Calculated properties

formula  space group  case  theory  remark  net spin moment of the cell [μB]  largest spin moment on one atom [μB]
SrCaGa4O8  Imm2  neutral F interstitial, 28-atom cell  PBEsol+D3(BJ)  -  1  0.410
Mg2InCr3S8  R-3m, No. 166  copper dopant on a magnesium site, 1 out of 4  SCAN+rVV10  not the ground state  17  2.966
InVO4  Cmcm  Zn substituting for V, 1 in 6  r2SCAN+rVV10  -  3  0.887
Au4FBr3  Cmm2, No. 35  platinum dopant on a gold site (next to 2 Br), 1 out of 16  r2SCAN+rVV10  doubtful  0.333  0.120
Cd4AsSe2I  I-42m, No. 121  neutral iodine vacancy, simulation box of 32 atoms  WC  doubtful  0.108  0.003
Mg2Y3CrS8  R-3m, No. 166  arsenic dopant on a sulfur site (next to 1 Mg and 3 Y), 1 out of 16  GGA-PBEsol  doubtful: the moment doesn't fit the electron count, so bands are partly filled on this k-mesh  5.222  2.805
lithium metasilicate  Cmc21, No. 36  aluminum dopant on a silicon site, 1 out of 6  LAK  -  1  0.373
chalcopyrite copper gallium diselenide  I-42d, No. 122  tantalum dopant on a gallium site, 1 out of 10  r²SCAN  -  2  1.109
hexagonal InGaO3  -  chromium dopant on a gallium site, 1 out of 6  GGA-PBEsol  -  2.938  2.337
Zn3Mo2O9  P21/m, No. 11  iridium dopant on a zinc site (site 2 of 3), 1 out of 6  optPBE-vdW  -  1.001  0.713
BaLaF5  C2/c, No. 15  potassium dopant on a barium site, 1 out of 6  GGA-PBEsol  doubtful: the moment doesn't fit the electron count, so bands are partly filled on this k-mesh  0.854  0.049
HfZrS2Se2  P3m1  Cl substituting for S (site 3 of 4), 1 in 12  r2SCAN+D3(BJ)  doubtful: the moment doesn't fit the electron count, so bands are partly filled on this k-mesh  0.619  0.111
In4Al3P7  R3m, No. 160  oxygen dopant on a phosphorus site (site 4 of 7), 1 out of 21  r2SCAN+D4  doubtful: the moment doesn't fit the electron count, so bands are partly filled on this k-mesh  0.875  0.054
Sc5CoZn4  P4/mmm, No. 123  mercury dopant on a zinc site (8-fold site), 1 out of 16  r²SCAN  doubtful: two programs disagree under PBEsol  2.087  1.416
orthorhombic perovskite strontium hafnate  Pnma, No. 62  indium dopant on a hafnium site, 1 out of 8  DFT-LDA  doubtful: the moment doesn't fit the electron count, so bands are partly filled on this k-mesh  0.894  0.091
RbAgO2  Cmcm  Cl substituting for O, 1 in 16  TASK  -  1  0.351